Simulation summary

[r2SCAN meta-GGA] TaNb4C4 (I4/m), S interstitial: change of the cell's net moment with one S atom added = 0.00 μB
[r2SCAN meta-GGA] Mo3Zn2N (P4_132), S interstitial: change of the cell's net moment with one S atom added = 0.00 μB